{"compound": "ordered Hg₀.₂₅Cd₀.₇₅Te", "space_group": "P4̄3m", "method": "r2SCAN+rVV10 shifted to the HSE06 gap", "α_direct at λ = 589 nm [per μm]": 7.1, "photovoltaic efficiency limit of a 0.5 μm film from direct optical transitions [%]": 31.5}